Computed values

hafnium carbide [Fm-3m], vacancy-mediated Ga diffusion, C-site substitutional–vacancy pair, vacancy also on the C site
functional: r2SCAN meta-GGA
remark: not checked against measurements
binding energy of the solute–vacancy pair (positive values mean binding): 0.06 eV

a-GaZnO (Ga:Zn = 1:1), Ga atom (bonded to 4 O at 1.82 to 1.88 Å) (the 3rd highest in coupling of 3 such), quenched sample no. 5, free of defects
functional: r2SCAN meta-GGA
remark: such values missed their lab check; a learned potential made the glass
nuclear quadrupole coupling constant C_Q of ⁷¹Ga: -9.1 MHz
EFG asymmetry parameter η: 0.53

cubic zinc selenide, N_Se-Cl_Se pair, charge 0, atom: Cl with 4 Zn at 2.52 to 3.16 Å, part of the defect
functional: r2SCAN meta-GGA
ground-state q_Bader(Cl): -0.67 e

monoclinic hafnium oxide [P2_1/c], Sr_Hf-Si_Hf pair, charge -1, spin 1/2, about C1 symmetry, nucleus: Sr with 7 O at 2.27 to 2.61 Å, part of the defect, 4.41 Å from the atom with the most spin
functional: r²SCAN on HSE06 geometries
remark: this charge is never the stable one; the isotropic part lacks core polarization
a_iso(⁸⁷Sr): -7.11 MHz
⁸⁷Sr anisotropic hyperfine coupling b (A∥ = a + 2b): -1.41 MHz

isolated W adatom on Ru(0001) with 25% Ti in the top layer
functional: RPBE
remark: the same calculation in r2SCAN+rVV10 missed its lab check on metal adatoms; the added element's arrangement is assumed
ΔE_ads from the free atom (negative = exothermic): -6.817 eV

one S atom on free-standing graphene with a six-atom hole (one ring), where it lands
functional: r²SCAN+rVV10
largest antiparallel local magnetic moment (magnitude, within the PAW sphere): 0.57 μB
largest per-atom magnetic moment, absolute size within its PAW sphere: 0.57 μB

WSe2, recoiling W atom, 2H polytype, bonded to 6 Se, 150-atom cell at 0 K, at r2SCAN+rVV10's lattice, kicked about 3° off the line of one of its bonds, towards that neighbour, 3° from pointing at a bonded neighbour, 131° from the c axis, on a line that passes 0.1 Å from the Se atom 2.5 Å ahead, one trajectory after a recoil of 17.2 eV
functional: r²SCAN molecular dynamics
PKA displacement magnitude Δr(t = 92.72 fs): 1.52 Å
PKA displacement magnitude Δr(t = 141.89 fs): 1.64 Å
PKA displacement magnitude Δr(t = 209.39 fs): 1.34 Å
PKA displacement magnitude Δr(t = 314.12 fs): 0.33 Å
PKA displacement magnitude Δr(t = 469.79 fs): 0.59 Å
PKA displacement magnitude Δr(t = 709.79 fs): 0.22 Å

a-GaZnO (Ga:Zn = 5:1), O atom (bonded to 3 Ga; 3.15 Å from the defect) at an O vacancy (charge +2; the missing O was bonded to 3 Ga; nearest metals Ga at 2.1 Å, Ga at 2.6 Å, Ga at 2.7 Å, Ga at 2.9 Å and Ga at 3.8 Å)
functional: HSE06 on r²SCAN geometries
remark: such values missed their lab check; a learned potential made the glass; includes a lasting rearrangement of the glass
¹⁷O QCC (C_Q): 4.56 MHz

amorphous In-Zn oxide (In:Zn = 1:3), O atom (bonded to 3 In and 1 Zn; 3.00 Å from the defect) at an O vacancy (charge +2; the missing O was bonded to 2 In and 2 Zn; nearest metals Zn at 2.1 Å, Zn at 2.5 Å, In at 2.5 Å, Zn at 2.9 Å and In at 2.9 Å)
functional: LAK on r²SCAN geometries
remark: such values missed their lab check; a learned potential made the glass; includes a lasting rearrangement of the glass
¹⁷O QCC (C_Q): 2.46 MHz

amorphous In-Ga-Zn oxide (In:Ga:Zn = 2:3:1), O atom (neighbours Ga at 1.89 Å (which has 4 O), Ga at 1.93 Å (5 O), In at 2.23 Å (6 O), In at 2.51 Å (5 O); 3.37 Å from the defect) at an O vacancy holding one H (charge +1; as H on metal; the missing O was bonded to 1 In, 1 Ga and 2 Zn; nearest metals Zn at 1.9 Å, Zn at 2.0 Å, Ga at 2.1 Å, In at 2.4 Å and In at 3.3 Å)
functional: HSE06 ΔSCF on r²SCAN geometries
remark: not checked against measurements; a learned potential made the glass; without the cell's charged background, about 0.2 eV higher per unit of positive charge
O 1s chemical shift in binding energy, referenced to the average of all O sites in the defect-free film: 0.45 eV

step NiCl2* → NiCl* + Cl* on Cl-precovered NiAl(110) (Al/Ni termination, 7.5 Cl nm⁻²), supercell area of 0.94 nm²
functional: rev-vdW-DF2
remark: this method puts whole depositions too far uphill; an adsorbed state may be short-lived
reaction energy for separately adsorbed reactants and products: -0.67 eV

dissociation of adsorbed N(CH3)3 into CH3N(CH2)CH3* and H* on Al-terminated Ni2Al3(10-11)
functional: RPBE//rev-vdW-DF2
activation energy (Ea) relative to the adsorbed reactant state: 1.34 eV
TS energy vs. gas-phase reactant: 1.05 eV

the gas-phase oxidative addition Ir(Me-amd)(CO)2 + CH4 → IrH(Me-amd)(CH3)(CO)2, Me-amd: N,N'-dimethylacetamidinate
functional: ωB97X-D3(BJ)
ΔS_rxn at 298 K and 1 bar: -141.5 J/(mol K)
ZPE contribution to the enthalpy of reaction: 3.4 kJ/mol

zinc-blende indium phosphide, Cu_In, M_tot = 1 μ_B at q = -1, M_tot = 0 μ_B at q = -2
functional: DD-r²SCAN
ΔQ (-1/-2): 2.10 amu^½ Å
largest atom displacement on changing charge state, -1/-2: 0.07 Å

cubic aluminum arsenide, Te_As-C_As pair, charge 0, atom: Al with 1 C at 1.99 Å, 2 As at 2.50 Å and 1 Te at 2.77 Å, 2.0 Å from the defect
functional: r2SCAN meta-GGA
ground-state q_Bader(Al): 2.04 e
Δq_Bader(Al) relative to the pristine bulk: 0.05 e

amorphous As2Se3, reaction As-Se + NH3 → As-NH2 + H-Se of one molecule with one As-Se bond, at one 2.43 Å bond picked for a low transition state and for a low product, with the attacked As bonded to 3 Se, and the leaving Se to 2 As at an angle of 91° to the bond
functional: transition-state theory on r²SCAN+rVV10
remark: not checked against measurements; a learned potential made the glass; may be several orders of magnitude too high; no tunnelling or back reaction
log10 of the rate constant in s⁻¹ from the pre-reaction complex at 25 °C: -2.5
log10 per-bond rate (s⁻¹, equilibrated with 1 bar of gas, 25 °C): -6.6